Calculated properties

When the (110) intermetallic V4CrCo surface (space group No. 123) (film 6.1 angstroms in thickness) is calculated with r²SCAN (remark: doubtful), the net spin moment is 0.09 μ_B/atom.

When a film, in (110) orientation, of intermetallic Fe3PtNi2 (film thickness ~7 Å, plane indexed on the ordered lattice, W replacing the outermost Fe atoms) is calculated with GGA-PBEsol, the net spin moment is 0.42 μ_B/atom.

When the (001) facet of GdS2 (gadolinium disulfide) (space group No. 14) (film 3.9 angstroms in thickness) is calculated with PBEsol+SOC, the net spin moment is 2.32 μ_B/atom.

We ran HSE on Ag2FeCuAs2O8 (space group No. 81) (remark: doubtful: it relaxed to a cell whose proportions differ from the given one's by over 8%) and found that its net spin moment is 0.36 μ_B/atom.

When the (001) intermetallic Fe3Pt4Ni2 surface (space group No. 12) (film 7.6 angstroms in thickness) is calculated with r²SCAN, the net spin moment is 1.49 μ_B/atom.

We ran GGA-PBEsol on the (010) surface of Ti2Cu3Al (space group Cmmm) (19.0 Å film) and found that its net spin moment is 0.19 μ_B/atom.

When the strontium copper oxide SrCu3O4 (space group No. 65) is calculated with r2SCAN+D4, the net spin moment is 0.12 μ_B/atom.

When a film, in (10-10) orientation, of manganese aluminum oxide Mn2AlO6 (film thickness ~8 Å, plane indexed on the ordered lattice, Zn replacing the outermost Mn atoms) is calculated with r²SCAN, the net spin moment is 0.22 μ_B/atom.